Calculated properties

## tetragonal ordered ZnTe₀.₇₅Se₀.₂₅ [No. 107]
r2SCAN+rVV10 results
density: 5.686 g cm⁻³
mean nearest-neighbor separation: 2.586 Å
length of lattice vector a: 5.929 Å
cell length c: 12.02 Å
mean interatomic distance between tellurium and its 4 nearest neighbouring atoms: 2.688 Å
mean interatomic distance between selenium and its 4 nearest neighbouring atoms: 2.525 Å

## LaNi2O4 [I41/a], neutral La vacancy, 28-atom cell
r2SCAN+rVV10 results
computed largest gap near EF: 0.287 eV
computed gap between the highest occupied and lowest unoccupied levels: 0.287 eV

## rhombohedral Cd₆SO₅ [No. 146]
MACE-MPA-0 (machine-learned potential) results
polycrystalline transverse sound velocity: 1.701 km/s
Debye characteristic temperature from elastic data: 218.1 K

## triclinic Ni₃B [No. 1]
DFT (PBEsol) results
length of lattice vector a: 4.137 Å
unit-cell edge length b: 6.251 Å
cell length c: 6.251 Å

## MgRuIn2 [Cmcm], Ag substituting for Ru, 1 in 6
DFT-LDA results
N(E) within ~0.4 eV of EF: 0.482 states/eV per atom

## ScBiTe₃, neutral Sc-site vacancy in a sheet, 35-atom supercell
WC results
remark: doubtful: the moment doesn't fit the electron count, so bands are partly filled on this k-mesh
computed largest gap near EF: 1.132 eV
computed gap between the highest occupied and lowest unoccupied levels: 0.000 eV

## hexagonal Ir₃Ni [No. 187]
DFT (PBEsol) results
volume: 13.3 Å³/atom

## monoclinic Ta₃RuSe₈ [No. 8], Bi substitutional on Se (site 3 of 4), 1-in-16 replacement
r2SCAN+rVV10 results
remark: doubtful: the cells may differ in a second way, such as a distortion that only some of them made, so their differences needn't come from the stated change
N(E) within ~0.4 eV of EF: 0.353 states/eV per atom

## hexagonal Hf₅Si₃ [No. 193], Mg substitutional on Hf (15-fold site), 1-in-20 replacement
r2SCAN+rVV10 results
remark: doubtful: it includes the strain energy of another functional's geometry
substitution energy: 1.48 eV

## rhombohedral Sc₈As₃Te₃Se [No. 166], neutral Se on the As site, pure-element reservoirs, 30-atom supercell
DFT (PBEsol) results
ΔEf: -0.38 eV

## InGa5Se2S4 [Cm], Te substituting for Se (site 2 of 2), 1 in 6
rev-vdW-DF2 results
computed largest gap near EF: 1.012 eV
computed gap between the highest occupied and lowest unoccupied levels: 1.012 eV

## orthorhombic Rb₂SbF₅ [No. 63]
B3LYP results
computed largest gap near EF: 6.462 eV
computed gap between the highest occupied and lowest unoccupied levels: 6.462 eV

## γ-CuMoO₄ [No. 2], Fe substitutional on Cu (site 1 of 3), 1-in-6 replacement
TASK results
remark: doubtful
total magnetic moment per cell: 7.035 μB
largest single-site spin moment (m_max): 4.188 μB

## Ba2Pt3PdZn4 [P-4m2], neutral Zn-on-Pt antisite (4-fold site), 30-atom cell
vdW-DF-cx results
N(E) within ~0.4 eV of EF: 0.367 states/eV per atom

## tetragonal Co₂AgCu(100) slab [No. 139], 5.3 Å thick
PBEsol+DMFT results
largest screened d-shell local moment in the paramagnetic phase: 1.848 μB
instantaneous d-shell moment (maximum over sites): 1.943 μB

## Na2MnSnO4 [P2/m]
DFT (PBEsol) results
length of lattice vector a: 5.543 Å
unit-cell edge length b: 3.168 Å
cell length c: 5.733 Å